First-principles data

G0W0@r2SCAN (with r2SCAN's spin-orbit coupling added) predicts that La<sub>2</sub>NSb (P2<sub>1</sub>/m) has a calculated minimum direct gap minus fundamental gap from G0W0 with spin-orbit coupling of 0.00 eV.